First-principles data

r²SCAN+rVV10 predicts that Nb2O3F3 [C2/c] has a bulk modulus K of 156 GPa.
r²SCAN+rVV10 gives Ba2PdCu [P63/mmc] a bulk modulus K of 19 GPa.
r²SCAN+U predicts that TiTaO4 [P-421m] has a bulk modulus K of 226 GPa.
r²SCAN gives NaInS2 [R-3m] a bulk modulus K of 53 GPa.
r²SCAN predicts that Zr4SeS3 [P-6m2] has a bulk modulus K of 141 GPa.
r²SCAN gives ZrSn3O8 [Pmmm] a bulk modulus K of 208 GPa.
r²SCAN predicts that Be2AlSi3O5N3 [Pm] has a bulk modulus K of 197 GPa.
r²SCAN+rVV10 predicts that Na6Zn5Mo11N22 [P3m1] has a bulk modulus K of 201 GPa.
r²SCAN gives YScTe2 [P-3m1] a bulk modulus K of 65 GPa.
r²SCAN predicts that NiBeAl3 [Cmcm] has a bulk modulus K of 122 GPa.
r²SCAN+U gives FeIn3O6 [Ia-3] a bulk modulus K of 174 GPa.
r²SCAN gives Pb2In2S5 [C2/m] a bulk modulus K of 32 GPa.
r²SCAN+rVV10 predicts that LiAl2AsSe2 [I-4m2] has a bulk modulus K of 52 GPa.
GGA-PBEsol gives Mg2HfZr3N6 [C2/m] a bulk modulus K of 222 GPa.
r²SCAN gives Mo5NiSi2 [P-4m2] a bulk modulus K of 251 GPa.
r²SCAN+rVV10 gives TlAgCd2Te4 [Pmn21] a bulk modulus K of 41 GPa.
r²SCAN+U+rVV10 gives Cu2(BF4)F3 [P-1] a bulk modulus K of 37 GPa.
r²SCAN gives GeN [Cmc21] a bulk modulus K of 132 GPa.
r²SCAN predicts that CsZn2As2 [I4/mmm] has a bulk modulus K of 34 GPa.
r²SCAN predicts that W8N [Fmm2] has a bulk modulus K of 331 GPa.
r²SCAN gives MgGaAlO4 [Imma] a bulk modulus K of 196 GPa.
r²SCAN predicts that Ag2Sn2Si3P6 [I-42m] has a bulk modulus K of 61 GPa.
r²SCAN+rVV10 predicts that LaIr4Sn2GeSb9 [P1] has a bulk modulus K of 112 GPa.
r²SCAN gives ThReCo [Imma] a bulk modulus K of 148 GPa.
r²SCAN predicts that Fr2Rb2Se [R-3m] has a bulk modulus K of 4 GPa.
r²SCAN predicts that MnV2O6 [Pbcn] has a bulk modulus K of 129 GPa.
r²SCAN+rVV10 predicts that C15 TaCr2 has a bulk modulus K of 265 GPa.
r²SCAN predicts that Ta2Mo4C3N3 [Pmm2] has a bulk modulus K of 366 GPa.
r²SCAN+rVV10 gives ScZr2Te2 [I4mm] a bulk modulus K of 45 GPa.
r²SCAN gives KBaBi [P63/mmc] a bulk modulus K of 22 GPa.
r²SCAN+rVV10 predicts that CdI2-type hafnium diselenide has a bulk modulus K of 35 GPa.
r²SCAN gives Ta4NiAl [I422] a bulk modulus K of 206 GPa.